Formula & Symmetry & Theory & Remark & Result \\
\hline
Cs2K2BeBi2 & R3m & HLE16 & doubtful & directional harmonic mean hole mass ⟨1/m$_h$*⟩⁻¹ 2.789 m_e \\
SnB$_2$O$_3$Cl$_2$ & P31m, trigonal & rVV10 & doubtful & directional harmonic mean hole mass ⟨1/m$_h$*⟩⁻¹ 1.286 m_e \\
Be$_2$Cd$_3$Se$_5$ & R3m, rhombohedral & GGA-PBEsol & - & directional harmonic mean hole mass ⟨1/m$_h$*⟩⁻¹ 0.268 m_e; G$_{VRH}$ 19.91 GPa; VRH Young's modulus 53.53 GPa; elastic constant C$_{11}$ 79.04 GPa; elastic constant C$_{12}$ 38.79 GPa \\
CdSn$_2$I$_6$ & C2/m, monoclinic & TASK & - & directional harmonic mean hole mass ⟨1/m$_h$*⟩⁻¹ 0.764 m_e \\
Ba4SeTe3 & Pmmm & r²SCAN & - & directional harmonic mean hole mass ⟨1/m$_h$*⟩⁻¹ 0.476 m_e \\
CsIrSe$_2$ & R3m, rhombohedral & r²SCAN & - & directional harmonic mean hole mass ⟨1/m$_h$*⟩⁻¹ 0.847 m_e \\
Mg3PBr3 & Pm-3m & r²SCAN & - & directional harmonic mean hole mass ⟨1/m$_h$*⟩⁻¹ 0.591 m_e \\
Ba$_3$Zn$_2$O$_5$ & Immm, orthorhombic & HISS & doubtful & directional harmonic mean hole mass ⟨1/m$_h$*⟩⁻¹ 1.634 m_e \\
InAlPSb & Pmc21 & MGGAC & - & directional harmonic mean hole mass ⟨1/m$_h$*⟩⁻¹ 0.312 m_e \\
YSi$_2$TaO$_8$ & I$\bar{4}$m2, tetragonal & GGA-PBEsol & - & directional harmonic mean hole mass ⟨1/m$_h$*⟩⁻¹ 2.420 m_e; G$_{VRH}$ 98.41 GPa; VRH Young's modulus 256.2 GPa; elastic constant C$_{11}$ 404.8 GPa; elastic constant C$_{12}$ 60.20 GPa \\
HgB2C8N8 & P-3m1 & r2SCAN+D3(BJ) & doubtful & directional harmonic mean hole mass ⟨1/m$_h$*⟩⁻¹ 3.553 m_e \\
LaGeN2F & Cmcm & GGA-PBEsol & - & directional harmonic mean hole mass ⟨1/m$_h$*⟩⁻¹ 0.861 m_e; G$_{VRH}$ 24.35 GPa; VRH Young's modulus 63.60 GPa; ω$_{max}$(Γ) of the simulation cell 954.7 cm⁻¹; VRH Poisson's ratio 0.306; speed of sound (longitudinal, polycrystalline) 3.939 km/s \\
Cu2SiO3 & Cmc21 & r²SCAN & doubtful & directional harmonic mean hole mass ⟨1/m$_h$*⟩⁻¹ 1.405 m_e; G$_{VRH}$ 22.65 GPa; VRH Young's modulus 60.54 GPa; VRH Poisson's ratio 0.336; speed of sound (longitudinal, polycrystalline) 4.593 km/s \\
BeAg2SnSe4 & I-4 & r²SCAN & - & directional harmonic mean hole mass ⟨1/m$_h$*⟩⁻¹ 0.347 m_e \\
RbCdBiF$_6$ & P312, trigonal & r2SCAN+D3(BJ) & doubtful & directional harmonic mean hole mass ⟨1/m$_h$*⟩⁻¹ 6.589 m_e \\
NaIn2SbTe2 & I-4m2 & TM & - & directional harmonic mean hole mass ⟨1/m$_h$*⟩⁻¹ 0.272 m_e \\
BaCaLaNbO$_6$ & Cm, monoclinic & SG4 & doubtful & directional harmonic mean hole mass ⟨1/m$_h$*⟩⁻¹ 1.611 m_e \\
CaZr$_2$TeO$_8$ & Cmmm, orthorhombic & GGA-PBEsol & - & directional harmonic mean hole mass ⟨1/m$_h$*⟩⁻¹ 2.237 m_e; G$_{VRH}$ 81.40 GPa; VRH Young's modulus 211.6 GPa; VRH Poisson's ratio 0.300; speed of sound (longitudinal, polycrystalline) 7.406 km/s \\
RbAuH$_3$ & I4/mmm, tetragonal & optPBE-vdW & - & directional harmonic mean hole mass ⟨1/m$_h$*⟩⁻¹ 0.426 m_e; G$_{VRH}$ 10.05 GPa; VRH Young's modulus 24.85 GPa; elastic constant C$_{11}$ 27.78 GPa; elastic constant C$_{12}$ 9.34 GPa; elastic constant C$_{13}$ 8.73 GPa \\
SrGaTlS$_4$ & P4/nbm, tetragonal & LDA & - & directional harmonic mean hole mass ⟨1/m$_h$*⟩⁻¹ 0.923 m_e \\
SiPtO4 & P2/m & r2SCAN-L & - & directional harmonic mean hole mass ⟨1/m$_h$*⟩⁻¹ 1.302 m_e \\
TiMnRhSn & F$\bar{4}$3m, cubic & SCAN & doubtful: the gap is so narrow that the bands may be inverted & directional harmonic mean hole mass ⟨1/m$_h$*⟩⁻¹ 0.371 m_e \\
ordered Mg$_{0.5}$Cd$_{0.25}$Hg$_{0.25}$S$_{0.5}$Se$_{0.5}$ & Pmm2, orthorhombic & GGA-PBEsol & doubtful & directional harmonic mean hole mass ⟨1/m$_h$*⟩⁻¹ 0.344 m_e \\
Cd2ScBiO6 & R3 & LDA & - & directional harmonic mean hole mass ⟨1/m$_h$*⟩⁻¹ 2.406 m_e \\